non-crystalline In-Ga oxide of metal composition In:Ga = 1:5, O atom (bonded to 1 In and 2 Ga; 3.04 Å from the defect) at an O vacancy (charge +2; the missing O was bonded to 3 Ga; nearest metals Ga at 1.8 Å, Ga at 2.0 Å, Ga at 2.3 Å, Ga at 2.5 Å and Ga at 3.2 Å) by r2SCAN meta-GGA (remark: not checked against measurements; a learned potential made the glass; includes a lasting rearrangement of the glass; without the cell's charged background, about 0.2 eV higher per unit of positive charge; with the core hole its sign may differ) → O 1s XPS binding energy shift (initial-state approximation) referenced to the mean of all O sites in the defect-free film -0.35 eV, initial-state O 1s core-level shift (CLS) from the same atom's binding energy in the pristine structure -0.53 eV
non-crystalline In-Zn oxide of metal composition In:Zn = 5:1, O atom (bonded to 3 In; 3.46 Å from the defect) at an O vacancy (charge +2; the missing O was bonded to 3 In; nearest metals In at 2.3 Å, In at 2.5 Å, In at 3.2 Å, In at 3.6 Å and In at 3.7 Å) by r2SCAN meta-GGA (remark: not checked against measurements; a learned potential made the glass; includes a lasting rearrangement of the glass; without the cell's charged background, about 0.2 eV higher per unit of positive charge; with the core hole its sign may differ) → O 1s XPS binding energy shift (initial-state approximation) referenced to the mean of all O sites in the defect-free film -0.46 eV, initial-state O 1s core-level shift (CLS) from the same atom's binding energy in the pristine structure -0.34 eV